With HSE06, we obtain for a complex of Hf at the Al position and H at an interstitial site (Hf(Al)–H(i)) in θ-Al2O3 (C2/m) (lowest formation energy configuration for each q) (remark: the supercell may bias an open shell's anisotropy; not checked against measurements) a ∂E^f/∂ε_biax, (001) plane, tensile ε > 0, q = -1, E_F = VBM of -266 meV/% and a ∂E_form/∂ε for [100] uniaxial loading with free lateral relaxation, tensile strain positive, charge -1, Fermi energy at the VBM of -55 meV/%.